Simulation summary

DFT-r2SCAN predicts that La4LuSc3O12 (P-1) (+1% uniaxial strain along [001]) has a cell parameter a of 5.700 angstrom, a unit-cell parameter b of 5.850 angstrom, a unit cell dimension c of 8.264 angstrom, a density of 6.372 g/cm³, a nearest-neighbor distance averaged over all atoms of 2.170 angstrom and a distance from lanthanum to the closest atom in its first coordination shell of 2.375 angstrom. MACE-MPA-0+D3(BJ) (machine-learned potential) gives orthorhombic GaAl2As2Sb (Imm2, orthorhombic) a volume of 24 Å3/atom.